DFT results

1. nickel monosilicide in Pnma, randomly distributed substitutional S on Si sites, 12.0 defects per 100 lattice sites, i.e. 24% of the Si sublattice: DFT (PBEsol) density of states at the Fermi level 0.42 states/(eV atom)
2. scandium trialuminide in Pm$\bar{3}$m, randomly distributed substitutional Hf on Sc sites, 12.0 defects per 100 lattice sites, i.e. 48% of the Sc sublattice: DFT (PBEsol) density of states at the Fermi level 0.31 states/(eV atom)
3. tantalum carbide in Fm$\bar{3}$m, freestanding [110]-oriented nanowire, 1.27 nm in diameter,, 36-atom Ta$_{18}$C$_{18}$ repeat unit: r2SCAN meta-GGA (remark: magnetic here, unlike the bulk, perhaps spuriously; functionals differ widely on its moments; its moments gain little, and may vanish with more k-points) density of states at the Fermi level 0.281 states/(eV atom)
4. intermetallic Cu$_2$Al$_3$ in P$\bar{3}$m1, freestanding [0001]-oriented nanowire, 1.09 nm in diameter,, 32-atom Al$_{19}$Cu$_{13}$ repeat unit: r2SCAN meta-GGA density of states at the Fermi level 0.230 states/(eV atom)
5. intermetallic Al$_3$Ir in P6$_3$/mmc, freestanding [0001]-oriented nanowire, 0.63 nm in diameter,, 16-atom Al$_{12}$Ir$_4$ repeat unit: RPBE on rescaled r²SCAN geometries (remark: partly reconstructed from the ideal cut) density of states at the Fermi level (broadened, with the Fermi level inside its gap) 0.323 states/(eV atom)
6. ruthenium aluminide in Pm$\bar{3}$m, randomly distributed substitutional Sb on Al sites, 6.1 defects per 100 lattice sites, i.e. 12% of the Al sublattice: LDA on PBEsol geometries density of states at the Fermi level 0.73 states/(eV atom)
7. titanium disilicide in Cmcm, freestanding [001]-oriented nanowire, 0.78 nm in diameter,, 12-atom Ti$_4$Si$_8$ repeat unit: RPBE on rescaled r²SCAN geometries density of states at the Fermi level 0.807 states/(eV atom)
8. vanadium disilicide in P6$_2$22, freestanding 1.48-nm-thick (0001)-oriented thin film, number of atomic layers N = 7: PBEsol on rescaled r²SCAN geometries density of states at the Fermi level 0.670 states/(eV atom)